Relaxed structures from a DFT study of the reaction Si2H5* → SiH2* + SiH3* (decomposition of an adsorbed fragment; the group's SiH3 moves to a surface Ge atom that is bonded to its site, and its Si atom bonds to a surface Ge atom that is bonded to its site) at neighbouring atoms of two dimers in one row (Ge-Si2H5 and Ge-H) on otherwise clean Ge(001)-2×1

They can include metastable forms and reference structures, such as a clean host or a free molecule. Learned potentials proposed many of the starting structures, and made any amorphous part.

A slab (Ge112H38Si2), relaxed in r2SCAN+rVV10 with the first 64 atoms held:
152
Lattice="16.001 0 0 0 16.001 0 0 0 25" pbc="T T F"
H 2 0.829 6
H 6 0.829 6
H 10.001 0.829 6
H 14.001 0.829 6
H 2 3.171 6
H 6 3.171 6
H 10.001 3.171 6
H 14.001 3.171 6
H 2 4.829 6
H 6 4.829 6
H 10.001 4.829 6
H 14.001 4.829 6
H 2 7.171 6
H 6 7.171 6
H 10.001 7.171 6
H 14.001 7.171 6
H 2 8.83 6
H 6 8.83 6
H 10.001 8.83 6
H 14.001 8.83 6
H 2 11.172 6
H 6 11.172 6
H 10.001 11.172 6
H 14.001 11.172 6
H 2 12.83 6
H 6 12.83 6
H 10.001 12.83 6
H 14.001 12.83 6
H 2 15.172 6
H 6 15.172 6
H 10.001 15.172 6
H 14.001 15.172 6
Ge 2 2 7
Ge 6 2 7
Ge 10.001 2 7
Ge 14.001 2 7
Ge 2 6 7
Ge 6 6 7
Ge 10.001 6 7
Ge 14.001 6 7
Ge 2 10.001 7
Ge 6 10.001 7
Ge 10.001 10.001 7
Ge 14.001 10.001 7
Ge 2 14.001 7
Ge 6 14.001 7
Ge 10.001 14.001 7
Ge 14.001 14.001 7
Ge 0 2 8.414
Ge 4 2 8.414
Ge 8.001 2 8.414
Ge 12.001 2 8.414
Ge 0 6 8.414
Ge 4 6 8.414
Ge 8.001 6 8.414
Ge 12.001 6 8.414
Ge 0 10.001 8.414
Ge 4 10.001 8.414
Ge 8.001 10.001 8.414
Ge 12.001 10.001 8.414
Ge 0 14.001 8.414
Ge 4 14.001 8.414
Ge 8.001 14.001 8.414
Ge 12.001 14.001 8.414
Ge 4.025 0 9.833
Ge 7.952 0.001 9.837
Ge 12.019 -0.001 9.825
Ge 15.938 0 9.826
Ge 4.052 3.995 9.813
Ge 7.98 4.007 9.831
Ge 12.05 4.009 9.834
Ge 15.991 3.996 9.817
Ge 4.014 8 9.82
Ge 7.947 8.001 9.829
Ge 12.027 8.001 9.821
Ge 15.946 8 9.816
Ge 4.053 12.006 9.813
Ge 7.983 11.994 9.833
Ge 12.049 11.993 9.835
Ge 15.991 12.006 9.816
Ge 1.969 0.001 11.143
Ge 2.03 3.996 11.143
Ge 1.971 8.001 11.143
Ge 2.029 12.007 11.142
Ge 10.018 3.98 11.173
Ge 9.992 7.998 11.154
Ge 10.019 12.02 11.181
Ge 9.993 15.998 11.153
Ge 5.982 0.001 11.347
Ge 13.968 0 11.331
Ge 6.008 3.969 11.312
Ge 14.034 3.973 11.308
Ge 5.972 8.001 11.319
Ge 13.98 8 11.317
Ge 6.009 12.032 11.313
Ge 14.033 12.028 11.309
Ge 1.995 1.999 12.539
Ge 9.97 1.987 12.547
Ge 1.993 5.999 12.529
Ge 1.995 10.004 12.526
Ge 1.994 14.004 12.538
Ge 9.99 6.034 12.554
Ge 9.99 9.963 12.557
Ge 9.963 14.014 12.56
Ge 5.957 5.977 12.738
Ge 14.012 5.974 12.739
Ge 5.958 10.024 12.739
Ge 14.021 10.027 12.739
Ge 6.02 1.997 12.817
Ge 13.969 1.994 12.797
Ge 6.02 14.006 12.815
Ge 13.972 14.007 12.798
Ge 0.066 1.863 14.12
Ge 8.121 1.921 14.135
Ge 3.913 2.128 14.13
Ge 11.879 2.132 14.139
Ge 11.938 5.812 14.078
Ge 3.904 5.857 14.127
Ge 8.036 5.882 14.057
Ge 0.072 6.118 14.108
Ge 0.08 9.882 14.109
Ge 3.902 10.141 14.124
Ge 8.033 10.099 14.064
Ge 11.948 10.187 14.076
Ge 3.913 13.874 14.124
Ge 11.883 13.885 14.143
Ge 0.068 14.135 14.122
Ge 8.11 14.081 14.152
Ge 3.007 0 14.914
Ge 10.954 0.008 14.903
Ge 0.968 3.989 14.902
Ge 3.013 7.999 14.893
Ge 0.976 12.011 14.908
Ge 11.67 8.001 15.069
Ge 8.337 7.989 15.223
Ge 8.797 12.044 15.349
Ge 8.789 3.948 15.367
Ge 0.612 -0.001 15.737
Ge 8.583 0.007 15.708
Ge 3.354 3.993 15.744
Ge 11.344 4.009 15.729
Ge 0.609 7.998 15.714
Ge 3.367 12.009 15.742
Ge 11.342 11.995 15.708
H 8.124 11.957 16.736
Si 10.061 8.01 16.809
H 6.271 3.441 17.287
Si 7.629 4.026 17.447
H 10.128 6.781 17.64
H 10.117 9.263 17.607
H 7.481 5.434 17.905
H 8.361 3.262 18.489

A slab (Ge112H38Si2), relaxed in r2SCAN+rVV10 with the first 64 atoms held:
152
Lattice="16.001 0 0 0 16.001 0 0 0 25" pbc="T T F"
H 2 0.829 6
H 6 0.829 6
H 10.001 0.829 6
H 14.001 0.829 6
H 2 3.171 6
H 6 3.171 6
H 10.001 3.171 6
H 14.001 3.171 6
H 2 4.829 6
H 6 4.829 6
H 10.001 4.829 6
H 14.001 4.829 6
H 2 7.171 6
H 6 7.171 6
H 10.001 7.171 6
H 14.001 7.171 6
H 2 8.83 6
H 6 8.83 6
H 10.001 8.83 6
H 14.001 8.83 6
H 2 11.172 6
H 6 11.172 6
H 10.001 11.172 6
H 14.001 11.172 6
H 2 12.83 6
H 6 12.83 6
H 10.001 12.83 6
H 14.001 12.83 6
H 2 15.172 6
H 6 15.172 6
H 10.001 15.172 6
H 14.001 15.172 6
Ge 2 2 7
Ge 6 2 7
Ge 10.001 2 7
Ge 14.001 2 7
Ge 2 6 7
Ge 6 6 7
Ge 10.001 6 7
Ge 14.001 6 7
Ge 2 10.001 7
Ge 6 10.001 7
Ge 10.001 10.001 7
Ge 14.001 10.001 7
Ge 2 14.001 7
Ge 6 14.001 7
Ge 10.001 14.001 7
Ge 14.001 14.001 7
Ge 0 2 8.414
Ge 4 2 8.414
Ge 8.001 2 8.414
Ge 12.001 2 8.414
Ge 0 6 8.414
Ge 4 6 8.414
Ge 8.001 6 8.414
Ge 12.001 6 8.414
Ge 0 10.001 8.414
Ge 4 10.001 8.414
Ge 8.001 10.001 8.414
Ge 12.001 10.001 8.414
Ge 0 14.001 8.414
Ge 4 14.001 8.414
Ge 8.001 14.001 8.414
Ge 12.001 14.001 8.414
Ge 4.024 0 9.832
Ge 7.952 0.001 9.836
Ge 12.018 -0.001 9.825
Ge 15.936 0 9.826
Ge 4.053 3.995 9.812
Ge 7.981 4.007 9.831
Ge 12.05 4.006 9.832
Ge 15.99 3.996 9.818
Ge 4.013 8 9.819
Ge 7.948 8.001 9.829
Ge 12.027 8.001 9.82
Ge 15.946 8 9.817
Ge 4.052 12.006 9.813
Ge 7.983 11.995 9.833
Ge 12.049 11.994 9.834
Ge 15.989 12.005 9.817
Ge 1.968 0 11.142
Ge 2.03 3.996 11.142
Ge 1.971 8 11.144
Ge 2.028 12.006 11.142
Ge 9.992 0.001 11.154
Ge 10.02 3.979 11.171
Ge 9.994 8.001 11.152
Ge 10.021 12.022 11.178
Ge 5.981 0 11.344
Ge 13.967 0 11.331
Ge 6.008 3.969 11.311
Ge 14.033 3.975 11.309
Ge 5.972 8.001 11.317
Ge 13.981 7.999 11.319
Ge 6.009 12.032 11.312
Ge 14.032 12.025 11.31
Ge 1.994 1.998 12.536
Ge 1.996 5.998 12.53
Ge 9.994 6.033 12.546
Ge 1.995 10.003 12.526
Ge 1.994 14.003 12.537
Ge 9.964 1.99 12.553
Ge 9.987 9.968 12.553
Ge 9.962 14.016 12.556
Ge 5.958 5.978 12.736
Ge 14.013 5.974 12.744
Ge 5.958 10.023 12.738
Ge 14.018 10.024 12.742
Ge 6.019 1.995 12.814
Ge 13.969 1.995 12.799
Ge 6.019 14.007 12.813
Ge 13.972 14.005 12.797
Ge 8.044 5.888 14.042
Ge 0.068 1.864 14.12
Ge 8.113 1.923 14.141
Ge 3.913 2.125 14.124
Ge 11.878 2.13 14.141
Ge 11.934 5.811 14.08
Ge 3.908 5.858 14.128
Ge 0.077 6.116 14.111
Ge 0.08 9.879 14.111
Ge 3.903 10.138 14.124
Ge 8.034 10.1 14.059
Ge 11.941 10.177 14.076
Ge 3.914 13.872 14.124
Ge 11.882 13.885 14.139
Ge 0.068 14.133 14.123
Ge 8.109 14.086 14.148
Ge 10.952 0.006 14.901
Ge 0.976 3.987 14.907
Ge 3.014 7.997 14.895
Ge 0.976 12.009 14.907
Ge 3.007 15.999 14.912
Ge 11.659 7.996 15.08
Ge 8.333 7.99 15.218
Ge 8.788 12.047 15.345
Ge 8.766 3.957 15.37
Ge 0.613 -0.001 15.735
Ge 8.582 0.006 15.711
Ge 3.367 3.99 15.742
Ge 11.326 4.007 15.724
Ge 0.611 7.997 15.717
Ge 3.368 12.007 15.741
Ge 11.332 11.992 15.694
H 8.12 11.96 16.734
Si 10.045 7.997 16.815
Si 7.6 4.12 17.45
H 6.61 5.23 17.38
H 10.106 6.754 17.628
H 10.1 9.238 17.629
H 6.878 2.855 17.742
H 8.54 4.402 18.567

A slab (Ge112H38Si2), relaxed in r2SCAN+rVV10 with the first 64 atoms held:
152
Lattice="16.001 0 0 0 16.001 0 0 0 25" pbc="T T F"
H 2 0.829 6
H 6 0.829 6
H 10.001 0.829 6
H 14.001 0.829 6
H 2 3.171 6
H 6 3.171 6
H 10.001 3.171 6
H 14.001 3.171 6
H 2 4.829 6
H 6 4.829 6
H 10.001 4.829 6
H 14.001 4.829 6
H 2 7.171 6
H 6 7.171 6
H 10.001 7.171 6
H 14.001 7.171 6
H 2 8.83 6
H 6 8.83 6
H 10.001 8.83 6
H 14.001 8.83 6
H 2 11.172 6
H 6 11.172 6
H 10.001 11.172 6
H 14.001 11.172 6
H 2 12.83 6
H 6 12.83 6
H 10.001 12.83 6
H 14.001 12.83 6
H 2 15.172 6
H 6 15.172 6
H 10.001 15.172 6
H 14.001 15.172 6
Ge 2 2 7
Ge 6 2 7
Ge 10.001 2 7
Ge 14.001 2 7
Ge 2 6 7
Ge 6 6 7
Ge 10.001 6 7
Ge 14.001 6 7
Ge 2 10.001 7
Ge 6 10.001 7
Ge 10.001 10.001 7
Ge 14.001 10.001 7
Ge 2 14.001 7
Ge 6 14.001 7
Ge 10.001 14.001 7
Ge 14.001 14.001 7
Ge 0 2 8.414
Ge 4 2 8.414
Ge 8.001 2 8.414
Ge 12.001 2 8.414
Ge 0 6 8.414
Ge 4 6 8.414
Ge 8.001 6 8.414
Ge 12.001 6 8.414
Ge 0 10.001 8.414
Ge 4 10.001 8.414
Ge 8.001 10.001 8.414
Ge 12.001 10.001 8.414
Ge 0 14.001 8.414
Ge 4 14.001 8.414
Ge 8.001 14.001 8.414
Ge 12.001 14.001 8.414
Ge 4.028 0.006 9.836
Ge 7.952 -0.001 9.844
Ge 11.994 0.008 9.842
Ge 15.941 0.005 9.82
Ge 4.056 3.991 9.813
Ge 7.991 3.991 9.821
Ge 12.078 3.984 9.81
Ge 15.988 4 9.829
Ge 4.016 8.006 9.816
Ge 7.963 8.01 9.827
Ge 12.053 8.018 9.799
Ge 15.958 8 9.816
Ge 4.053 11.998 9.829
Ge 7.955 11.999 9.817
Ge 12.02 11.992 9.838
Ge 15.974 12 9.826
Ge 1.97 0.005 11.142
Ge 10.051 3.942 11.113
Ge 2.036 4.003 11.146
Ge 1.979 7.996 11.147
Ge 10.033 8.017 11.114
Ge 2.017 12.003 11.147
Ge 9.969 0.038 11.218
Ge 9.969 11.972 11.167
Ge 13.968 0.03 11.319
Ge 6.015 3.972 11.304
Ge 14.031 4.004 11.332
Ge 5.974 8.008 11.305
Ge 13.997 7.982 11.311
Ge 6.017 12.001 11.349
Ge 14 11.994 11.324
Ge 5.987 0.022 11.36
Ge 10.138 5.979 12.363
Ge 1.988 2.002 12.535
Ge 2.023 6 12.547
Ge 1.984 10 12.53
Ge 1.989 14.006 12.532
Ge 9.91 13.975 12.534
Ge 9.903 9.978 12.574
Ge 9.921 2.037 12.652
Ge 5.993 5.989 12.704
Ge 14.029 14.015 12.749
Ge 13.972 2.014 12.81
Ge 13.995 6.002 12.794
Ge 5.976 9.98 12.805
Ge 14.017 9.983 12.768
Ge 5.985 14.012 12.803
Ge 6.025 2.025 12.851
Ge 8.197 5.968 13.736
Ge 0.074 1.877 14.128
Ge 3.903 2.137 14.128
Ge 3.956 5.863 14.134
Ge 11.88 5.876 14.068
Ge 0.09 6.125 14.119
Ge 0.082 9.855 14.14
Ge 11.903 9.902 14.067
Ge 3.887 10.125 14.125
Ge 3.895 13.878 14.13
Ge 0.082 14.138 14.134
Ge 8.063 14.137 14.148
Ge 11.931 14.086 14.069
Ge 11.901 2.242 14.185
Ge 8.03 9.884 14.211
Ge 8.069 2.054 14.307
Ge 3.001 0.011 14.92
Ge 10.897 0.153 14.928
Ge 0.988 4.002 14.918
Ge 3.025 7.982 14.913
Ge 0.967 11.998 14.911
Ge 11.076 12.004 14.945
Ge 11.212 7.888 15.312
Ge 8.595 12.022 15.314
Ge 8.83 4.244 15.369
Ge 8.711 7.741 15.35
Ge 0.608 0.011 15.747
Ge 3.382 4 15.747
Ge 0.633 7.979 15.748
Ge 3.356 12.002 15.738
Ge 8.55 0.023 15.762
Ge 11.377 4.117 15.783
H 6.444 6.017 16.766
H 8.379 12.037 16.839
Si 7.933 5.971 16.871
H 13.553 7.95 17.502
Si 12.069 8.035 17.523
H 11.671 9.343 18.108
H 8.294 6.035 18.317
H 11.52 6.939 18.36

A slab (Ge112H40Si2), relaxed in r2SCAN+rVV10 with the first 64 atoms held:
154
Lattice="16.001 0 0 0 16.001 0 0 0 25" pbc="T T F"
H 2 0.829 6
H 6 0.829 6
H 10.001 0.829 6
H 14.001 0.829 6
H 2 3.171 6
H 6 3.171 6
H 10.001 3.171 6
H 14.001 3.171 6
H 2 4.829 6
H 6 4.829 6
H 10.001 4.829 6
H 14.001 4.829 6
H 2 7.171 6
H 6 7.171 6
H 10.001 7.171 6
H 14.001 7.171 6
H 2 8.83 6
H 6 8.83 6
H 10.001 8.83 6
H 14.001 8.83 6
H 2 11.172 6
H 6 11.172 6
H 10.001 11.172 6
H 14.001 11.172 6
H 2 12.83 6
H 6 12.83 6
H 10.001 12.83 6
H 14.001 12.83 6
H 2 15.172 6
H 6 15.172 6
H 10.001 15.172 6
H 14.001 15.172 6
Ge 2 2 7
Ge 6 2 7
Ge 10.001 2 7
Ge 14.001 2 7
Ge 2 6 7
Ge 6 6 7
Ge 10.001 6 7
Ge 14.001 6 7
Ge 2 10.001 7
Ge 6 10.001 7
Ge 10.001 10.001 7
Ge 14.001 10.001 7
Ge 2 14.001 7
Ge 6 14.001 7
Ge 10.001 14.001 7
Ge 14.001 14.001 7
Ge 0 2 8.414
Ge 4 2 8.414
Ge 8.001 2 8.414
Ge 12.001 2 8.414
Ge 0 6 8.414
Ge 4 6 8.414
Ge 8.001 6 8.414
Ge 12.001 6 8.414
Ge 0 10.001 8.414
Ge 4 10.001 8.414
Ge 8.001 10.001 8.414
Ge 12.001 10.001 8.414
Ge 0 14.001 8.414
Ge 4 14.001 8.414
Ge 8.001 14.001 8.414
Ge 12.001 14.001 8.414
Ge 4.028 0.003 9.839
Ge 7.947 0.003 9.836
Ge 11.994 0.008 9.837
Ge 15.938 0.001 9.824
Ge 4.055 3.991 9.813
Ge 7.984 3.994 9.813
Ge 12.073 3.985 9.804
Ge 15.992 3.999 9.826
Ge 4.016 8.008 9.818
Ge 7.959 8.005 9.817
Ge 12.045 8.016 9.799
Ge 15.954 8.003 9.819
Ge 4.061 11.998 9.832
Ge 7.976 12 9.827
Ge 12.022 11.992 9.843
Ge 15.973 12 9.833
Ge 1.969 0 11.145
Ge 2.035 4.003 11.148
Ge 10.043 3.956 11.1
Ge 1.978 8.002 11.148
Ge 10.015 8.043 11.1
Ge 2.023 12.004 11.147
Ge 9.96 0.02 11.194
Ge 9.986 11.978 11.191
Ge 13.963 0.004 11.324
Ge 6.016 3.974 11.304
Ge 14.027 3.999 11.32
Ge 5.979 8.02 11.304
Ge 13.991 8.009 11.314
Ge 6.031 12 11.35
Ge 13.999 11.992 11.336
Ge 5.991 0.008 11.363
Ge 10.119 6.001 12.341
Ge 1.99 2 12.533
Ge 2.028 6.003 12.542
Ge 1.989 10.004 12.537
Ge 1.993 14.004 12.539
Ge 9.948 14.003 12.539
Ge 9.924 2.031 12.591
Ge 9.948 9.963 12.576
Ge 5.988 5.998 12.697
Ge 6.019 2.017 12.84
Ge 13.998 2.004 12.791
Ge 14.04 6.005 12.763
Ge 6.004 9.986 12.817
Ge 13.984 9.991 12.804
Ge 6.012 14.002 12.819
Ge 13.999 14.004 12.784
Ge 8.191 5.989 13.738
Ge 11.91 6.011 13.997
Ge 0.082 1.868 14.137
Ge 3.903 2.128 14.127
Ge 11.889 2.058 14.114
Ge 3.956 5.867 14.132
Ge 0.106 6.127 14.126
Ge 0.078 9.86 14.139
Ge 11.855 9.974 14.094
Ge 3.904 10.13 14.127
Ge 3.909 13.869 14.133
Ge 11.887 13.962 14.089
Ge 0.078 14.126 14.136
Ge 8.078 9.924 14.205
Ge 8.109 14.087 14.154
Ge 8.085 1.99 14.263
Ge 0.995 3.997 14.917
Ge 3.032 7.991 14.912
Ge 0.977 11.993 14.919
Ge 3.008 15.998 14.921
Ge 10.898 0.01 14.984
Ge 11.196 4.085 15.316
Ge 8.7 4.211 15.347
Ge 8.741 7.759 15.344
Ge 11.241 7.942 15.335
Ge 8.702 12.013 15.363
Ge 11.2 11.975 15.354
Ge 3.388 3.998 15.743
Ge 0.64 7.989 15.747
Ge 3.367 11.998 15.745
Ge 0.615 15.997 15.749
Ge 8.537 15.998 15.769
H 11.787 4.109 16.737
H 6.51 6.009 16.846
H 8.234 12.028 16.83
H 11.771 12.01 16.782
Si 8.001 5.995 16.885
H 13.589 7.817 17.507
Si 12.106 7.905 17.546
H 11.711 9.155 18.245
H 8.428 5.993 18.314
H 11.565 6.743 18.297

A slab (Ge112H38Si2), relaxed in r2SCAN+rVV10 with the first 64 atoms held:
152
Lattice="16.001 0 0 0 16.001 0 0 0 25" pbc="T T F"
H 2 0.829 6
H 6 0.829 6
H 10.001 0.829 6
H 14.001 0.829 6
H 2 3.171 6
H 6 3.171 6
H 10.001 3.171 6
H 14.001 3.171 6
H 2 4.829 6
H 6 4.829 6
H 10.001 4.829 6
H 14.001 4.829 6
H 2 7.171 6
H 6 7.171 6
H 10.001 7.171 6
H 14.001 7.171 6
H 2 8.83 6
H 6 8.83 6
H 10.001 8.83 6
H 14.001 8.83 6
H 2 11.172 6
H 6 11.172 6
H 10.001 11.172 6
H 14.001 11.172 6
H 2 12.83 6
H 6 12.83 6
H 10.001 12.83 6
H 14.001 12.83 6
H 2 15.172 6
H 6 15.172 6
H 10.001 15.172 6
H 14.001 15.172 6
Ge 2 2 7
Ge 6 2 7
Ge 10.001 2 7
Ge 14.001 2 7
Ge 2 6 7
Ge 6 6 7
Ge 10.001 6 7
Ge 14.001 6 7
Ge 2 10.001 7
Ge 6 10.001 7
Ge 10.001 10.001 7
Ge 14.001 10.001 7
Ge 2 14.001 7
Ge 6 14.001 7
Ge 10.001 14.001 7
Ge 14.001 14.001 7
Ge 0 2 8.414
Ge 4 2 8.414
Ge 8.001 2 8.414
Ge 12.001 2 8.414
Ge 0 6 8.414
Ge 4 6 8.414
Ge 8.001 6 8.414
Ge 12.001 6 8.414
Ge 0 10.001 8.414
Ge 4 10.001 8.414
Ge 8.001 10.001 8.414
Ge 12.001 10.001 8.414
Ge 0 14.001 8.414
Ge 4 14.001 8.414
Ge 8.001 14.001 8.414
Ge 12.001 14.001 8.414
Ge 4.028 0.003 9.837
Ge 7.949 0.004 9.837
Ge 11.991 0.008 9.84
Ge 15.939 0.001 9.822
Ge 4.054 3.991 9.812
Ge 7.982 3.994 9.814
Ge 12.074 3.985 9.804
Ge 15.992 3.999 9.824
Ge 4.014 8.008 9.815
Ge 7.959 8.005 9.819
Ge 12.044 8.016 9.801
Ge 15.955 8.003 9.817
Ge 4.062 11.998 9.833
Ge 7.976 12.001 9.829
Ge 12.023 11.992 9.843
Ge 15.973 12 9.831
Ge 1.97 0.001 11.143
Ge 2.034 4.003 11.147
Ge 10.043 3.952 11.101
Ge 1.978 8.003 11.148
Ge 10.017 8.046 11.109
Ge 2.023 12.005 11.146
Ge 9.961 0.024 11.205
Ge 9.988 11.983 11.193
Ge 13.964 0.002 11.322
Ge 6.014 3.972 11.305
Ge 14.029 3.998 11.319
Ge 5.973 8.021 11.3
Ge 13.992 8.007 11.312
Ge 14.002 11.991 11.335
Ge 5.989 0.008 11.36
Ge 6.031 12 11.351
Ge 10.112 5.993 12.342
Ge 1.99 2.001 12.532
Ge 2.025 6.004 12.541
Ge 1.989 10.005 12.535
Ge 1.993 14.005 12.538
Ge 9.914 2.043 12.609
Ge 9.939 9.977 12.586
Ge 9.937 13.999 12.553
Ge 5.979 6 12.691
Ge 6.016 2.014 12.84
Ge 14.003 2.002 12.788
Ge 14.04 6.003 12.76
Ge 6 9.983 12.815
Ge 13.989 9.99 12.801
Ge 6.009 14.004 12.819
Ge 14.002 14.002 12.782
Ge 8.179 5.994 13.734
Ge 11.917 5.995 14
Ge 0.083 1.866 14.136
Ge 3.9 2.127 14.126
Ge 11.904 2.061 14.121
Ge 3.952 5.867 14.131
Ge 0.104 6.124 14.124
Ge 0.078 9.857 14.138
Ge 11.868 9.977 14.098
Ge 3.902 10.128 14.125
Ge 3.908 13.869 14.132
Ge 11.9 13.943 14.099
Ge 0.079 14.126 14.133
Ge 8.066 9.921 14.213
Ge 8.095 14.096 14.162
Ge 8.071 1.984 14.275
Ge 0.992 3.995 14.918
Ge 3.029 7.99 14.911
Ge 0.974 11.991 14.916
Ge 3.005 15.997 14.92
Ge 10.915 0.002 14.962
Ge 11.197 4.077 15.343
Ge 8.679 4.212 15.344
Ge 8.741 7.757 15.343
Ge 11.242 7.937 15.318
Ge 8.687 12.015 15.366
Ge 11.206 11.968 15.392
Ge 3.387 3.997 15.741
Ge 0.637 7.986 15.747
Ge 3.365 11.997 15.743
Ge 0.612 15.995 15.749
Ge 8.552 15.998 15.775
H 8.202 12.028 16.827
H 6.501 6.028 16.852
Si 7.993 5.998 16.884
H 13.599 7.795 17.474
Si 12.116 7.866 17.524
H 11.593 6.67 18.235
H 8.426 5.996 18.311
H 11.71 9.088 18.265
